{"formula": "trigonal Se (elemental selenium)", "sg": "P3121", "case": "neutral interstitial selenium, 27-atom simulation cell, with respect to the elemental phases", "xc": "LDA", "remark": "doubtful: it includes the strain energy of another functional's geometry", "ΔE_f [eV]": 1.36}
{"formula": "trigonal NbGe2 (niobium digermanide)", "sg": "P3212", "case": "neutral germanium monovacancy, 27-atom supercell, Ge-rich conditions", "xc": "PBE", "ΔE_f [eV]": 1.69}
{"formula": "trigonal HfMoCN", "sg": "P3m1", "case": "neutral carbon on the nitrogen site, 36-atom simulation cell, with respect to the elemental phases", "xc": "PBEsol", "ΔE_f [eV]": 2.09}
{"formula": "tetragonal Ba2TiO4 (dibarium titanate)", "sg": "I4/mmm", "case": "neutral titanium monovacancy, 35-atom simulation cell, with respect to the elemental phases", "xc": "PET-OMat-S (machine-learned potential)", "ΔE_f [eV]": 13.25}
{"formula": "monoclinic Zr2Sn2S7Se", "sg": "Cm", "case": "neutral interstitial selenium, 24-atom simulation cell, with respect to the elemental phases", "xc": "SevenNet-l3i5 (machine-learned potential)", "ΔE_f [eV]": 0.86}
{"formula": "monoclinic Ti5Nb2N7", "sg": "C2/m", "case": "neutral nitrogen monovacancy (site 1 of 4), 42-atom simulation cell, with respect to the elemental phases", "xc": "r2SCAN", "remark": "doubtful: it includes the strain energy of another functional's geometry", "ΔE_f [eV]": 2.51}
{"formula": "trigonal In2GaSb3", "sg": "P3m1", "case": "neutral antimony on the indium site (site 1 of 2), 24-atom simulation cell, with respect to the elemental phases", "xc": "PBE", "remark": "doubtful: it includes the strain energy of another functional's geometry", "ΔE_f [eV]": 1.59}
{"formula": "trigonal Ga4Te2SeS", "sg": "P3m1", "case": "neutral interstitial gallium, 32-atom simulation cell, with respect to the elemental phases", "xc": "r²SCAN+D3(BJ)", "remark": "doubtful: it includes the strain energy of another functional's geometry", "ΔE_f [eV]": 1.64}